DFT results

According to r2SCAN-D4/SMD//B3LYP-D4, the aqueous cleavage of the Si-H bond of Si(SiH3)3-H (a cluster model of silicon) by water (helped by F⁻) (3 further explicit waters, etchant at 1 mol/L, an alternative to the lowest path found, associative path) (remark: this method missed its lab check) has a largest free energy barrier at 25 °C measured from the reactants or any preceding minimum of 141.7 kJ/mol. According to HSE06 on r2SCAN geometries, a Zn atom (bonded to 4 O; 3.99 Å from the defect) at an O vacancy (charge 0; the missing O was bonded to 1 In, 1 Ga and 2 Zn; nearest metals Zn at 1.6 Å, Zn at 1.7 Å, In at 2.1 Å, Ga at 2.9 Å and Ga at 3.7 Å) in amorphous In-Ga-Zn-O (In:Ga:Zn = 1:1:2) (remark: such values missed their lab check; a learned potential made the glass; includes a lasting rearrangement of the glass) has a QCC C_Q for Zn-67 of -34.4 MHz. According to CCSD(T)//ωB97X-D3(BJ), gaseous GaCl (name: gallium monochloride) has a vertical ionisation energy (VIE) of 10.03 eV. According to r2SCAN+rVV10, the Rh(111) surface carrying 8.0 adsorbed hydrogen atoms per nm², with no termination before adsorption (0.75 nm² cell) (remark: its electronic state is in doubt; r2SCAN+rVV10's magnetism here may be an artefact; this method missed its lab check on level shifts) has an electron work function of 5.33 eV and a change in surface work function compared with the surface before modification of 0.09 eV. At the r2SCAN+rVV10 level, the reaction Al-O + H2O → Al-OH + H-O of one molecule with one Al-O bond in amorphous Al3O3N (at one 1.72 Å bond picked as typical, with the attacked Al bonded to 3 O and 1 N, and the leaving O to 3 Al at angles of 109° and 144° to the bond) (remark: not checked against measurements; a learned potential made the glass; other bonds change too; the search is unsure in glasses with a metal; includes a lasting rearrangement of the glass) shows an energy of the unreacted molecule adjacent to the bond vs. the isolated molecule and guest-free glass of 1.14 eV. According to PBEsol ΔSCF on r2SCAN geometries, Au on Si's site in beta-Si3N4 [P63/m] (charge -1, atom: Au with 4 N at 1.97 to 2.22 Å, part of the defect) (remark: such values missed their lab check, which had only other elements; the ground state's spin is unsure; the frozen core may make Au's shifts too large; less sure, as charge may have moved towards the hole) has an Au 4f core-level shift with respect to Au_Si in the -3 charge state of 2.37 eV. According to harmonic transition-state theory on RPBE//rev-vdW-DF2, the bond scission of adsorbed SiIN(CH3)2 that gives N(CH3)2* and SiI* on Si-terminated C54-type TiSi2(111) has a log10(k_f/s⁻¹) at 200 °C of 7.0, a log10(k_f/s⁻¹) at 300 °C of 8.0 and a log10(k_f/s⁻¹) at 400 °C of 8.7. At the ωB97M-V//ωB97X-D3(BJ) level, cleavage of free TaCl2I⁺ into TaClI and Cl with the charge retained on the Cl fragment (remark: not checked against measurements; a ground state's spin is unsure) shows a ΔE of dissociation at 0 K of 10.43 eV. According to r2SCAN+rVV10, wurtzite SrO (stress-free, space group P63/mmc) (remark: not checked against measurements; the wurtzite cell's phonons weren't tested) has a shortest lattice parameter of 4.256 Å, a middle lattice parameter of 4.256 Å, a largest lattice constant of 5.130 Å, a V_cell/Z of 40.24 Å³ and a largest displacement magnitude u_max from ideal positions of 0.59 Å. According to RPBE on rescaled r2SCAN geometries, a self-supporting film (orientation (010), thickness 1.17 nm) of nickel monosilicide [Pnma] (7 atomic layers, with 3.5 H atoms/nm² adsorbed in an ordered layer on the top face) (remark: not checked against measurements) has an energy of adsorption per hydrogen atom from 1/2 H2, negative when bound, neglecting zero-point vibrations of -0.36 eV. At the rev-vdW-DF2 level, a 4-atom Fe cluster on monolayer MoS2 (lowest form found, unreacted with the surface) (remark: the same calculation in r2SCAN+rVV10 missed its lab check) shows an energy gain per atom on clustering of isolated adatoms (positive if clustering is favourable) of 0.77 eV, an energy per metal atom referenced to the bulk phase of the metal of 1.98 eV and an average binding energy per atom of the supported cluster, free-atom reference (positive = bound) of 3.06 eV. At the HSE06 (relaxed in HSE06) level, self-trapped holes (a peroxide at charge +2) in amorphous In-Ga-Zn oxide (In:Ga:Zn = 3:1:2) (on atoms within a few Å of an O site at the top of the valence band, originally bonded to Ga at 1.97 Å, Zn at 1.97 Å, Zn at 2.01 Å, Zn at 2.03 Å, Fermi level at the conduction band minimum, against the perfect film) (remark: a learned potential made the glass; not checked against measurements, and a related check on crystals missed; one site in one model) shows an E_f (q = +2) of 2.76 eV and an E_f (q = +1) of 1.62 eV.